Simulation summary

GeSi3O8 in P3 by HSE06@PBE → computed band gap 6.72 eV
tungsten trisulfide in P-42₁m, No. 113, 1.5 GPa by rev-vdW-DF2 → computed band gap 0.37 eV
ordered Mg₀.₅Zn₀.₅O in Cm, No. 8 by HSE06@PBE → computed band gap 3.59 eV; vs measured: Mg0.5Zn0.5O (alloy): band gap 4.5 eV (film)
ordered Sc₀.₅Al₀.₅N in C2/m, No. 12, +0.8% equibiaxial strain in (010) by PBE → computed band gap 0.79 eV
Al1 B3 N4 in Imm2, No. 44 by LDA → computed band gap 2.32 eV
HfZrTi₂O₈ (hafnium zirconium titanium oxide) in P422, No. 89 by SCAN → computed band gap 3.39 eV
ordered Si₀.₅Ge₂.₅N₄ in Pm, No. 6, +3% equibiaxial strain in (001) by PBEsol → computed band gap 2.04 eV
MnFe₂Ni₃ intermetallic in C2/m, No. 12, -1.5% equibiaxial strain in (100) by PBE → computed band gap 0.00 eV